Computed values

Ga7P6As (space group Cm) / GGA-PBE (remark: doubtful: it includes the strain energy of another functional's geometry) / formation enthalpy: -0.38 eV atom⁻¹
Fe5Mn3 (space group Im-3m) / GGA-PBE / formation enthalpy: 0.09 eV atom⁻¹